DFT results

Task: estimate the HSE06 result for Mg2Cd2Te3S [Cm] (remark: doubtful: it includes the strain energy of another functional's geometry).
Answer: MgCdTe<sub>2</sub>–MgCdS<sub>2</sub> mixing energy (Cm endmembers as reference) 24.54 meV atom⁻¹